Computed values

Within DFT (r2SCAN), an Ir dopant on a Rh site (IrRh) in K2NaRhF6 (space group Fm-3m) (1 out of 4) is found to have a lattice constant a of 8.344 angstrom, a ⟨d_NN⟩ (dopant site, 6-fold coordination) of 2.005 angstrom and an atomic volume change ΔΩ/Ω_0 of 0.454 %. A Mg dopant on an Ag site (MgAg) in Pt6AgIn (space group P4/mmm) (1 out of 4) was studied in DFT (r2SCAN), where its electronic density of states near the Fermi level (within about 0.4 eV) equals 0.780 states/eV per atom. The (010) face of CaNi2In2 (space group C2/m) (film thickness 7.9 Å) was studied in HSE12s, where its electronic density of states near the Fermi level (within about 0.2 eV) equals 0.461 states/eV per atom. A two-dimensional crystal of Ti2CF2 MXene (1-layer) was studied in mBEEF (remark: doubtful: it includes the strain energy of another functional's geometry), where its ΔH_f equals -2.3 eV/atom. silicon disulfide (space group P21/c) was studied in r²SCAN0, where its calculated width of the largest electronic gap close to E_F equals 5.008 eV and its calculated HOMO-LUMO gap equals 5.008 eV. Within DFT (r2SCAN), the (010) face of InGa4PAs4 (space group Imm2) (film thickness 6.0 Å) is found to have an EA of 4.8 eV. A neutral Ag vacancy in Pd4Ag (space group R-3m) (35-atom cell) was studied in DFT-PBEsol, where its electronic density of states near the Fermi level (within about 0.4 eV) equals 1.468 states/eV per atom. Within DFT-PBEsol, a Ge dopant on a Ga site (GeGa) (site 2 of 2) in defect chalcopyrite manganese gallium selenide (x_Ge = 10%) is found to have a calculated HOMO-LUMO gap of 0.260 eV. Within HSEsol, the (010) face of CsRbTlSb (space group Imm2) (film thickness 6.2 Å) is found to have an EA of 1.0 eV. Within SevenNet-0 (machine-learned potential), Li5PbNb2O8 (space group P2) (middle pair) (remark: doubtful: the cell, or its vacuum, may be too small for this result) is found to have an E(pair) − E(isolated defects) of 0.212 eV. A neutral Hg-site vacancy (VHg) (site 2 of 2) in HgZn2S3 (space group R3) (24-atom supercell) was studied in DFT (r2SCAN), where its average outward displacement of the defect's nearest neighbors equals -0.168 angstrom and its largest displacement of a host atom equals 0.256 angstrom. Within DFT (r2SCAN), the (110) face of MnPt2Al (space group P4/mmm) (film thickness 12.1 Å) (remark: not the ground state) is found to have an E_surf of 1.7 J m⁻². Within DFT (r2SCAN), a Ru dopant on a Ti site (RuTi) in half-Heusler TiPtGe (space group F-43m) (1 out of 8) is found to have a substitutional energy of 4.2 eV. Within DSH, a neutral Cl-site vacancy (VCl) (1-fold site) in Cs2TlCl5 (space group I4mm) (32-atom supercell) is found to have a calculated HOMO-LUMO gap of 2.939 eV, a total magnetization of the cell of 1 Bohr magnetons and a maximum spin magnetic moment on a single atom of 0.338 Bohr magnetons. The (100) face of CsKS (space group P4/nmm) (film thickness 7.6 Å) was studied in hybrid DFT (HSE06), where its valence band maximum below the vacuum level equals 3.3 eV. Within DFT (r2SCAN), a neutral H interstitial defect (H_{i}) in Co8Ni (space group I4/mmm) (27-atom supercell, Ni-rich conditions) is found to have a formation energy of 0.3 eV. An In dopant on a Ga site (InGa) in wurtzite-derived β-copper gallium oxide (x_In = 12.5%) was studied in DFT-PBEsol, where its calculated HOMO-LUMO gap equals 0.161 eV. A neutral La-site vacancy (VLa) (next to 2 Ge and 1 In) in La4InGe (space group P21/m) (pure-element reservoirs, 24-atom supercell) was studied in hybrid DFT (HSE06) (remark: doubtful: it includes the strain energy of another functional's geometry), where its formation energy equals 0.7 eV. An As dopant on a S site (AsS) (site 3 of 4) in Hf3PtS8 (space group C2/m) (1 out of 24) was studied in HSE06+D3(BJ) (remark: doubtful), where its calculated width of the largest electronic gap close to E_F equals 0.806 eV. Within PBEsol+D3, the (11-20) surface of CdZn3Te4 (space group R3m) (4.4 Å film) is found to have a valence band maximum below the vacuum level of 5.5 eV. Within r²SCAN+D4, AlSiO3 (space group P-31m) is found to have a ΔH_f of -3.0 eV/atom. Within PET-OMat-S (machine-learned potential), Zn substituting for Mg in SrCa3Mg (space group Pm-3m) (1 in 6) is found to have a substitutional energy of -0.1 eV. Cu12AlGe3 (space group Im-3m) was studied in PET-OMAD-S (machine-learned potential), where its ΔH_f equals -0.1 eV/atom. Within SevenNet-l3i5 (machine-learned potential), neutral antisite Ba on the Ca sublattice (BaCa) (next to 3 Ba, 6 Ca and 3 Sr) in BaSr2Ca4 (space group P3m1) (pure-element reservoirs, 28-atom supercell) is found to have a formation energy of 0.0 eV.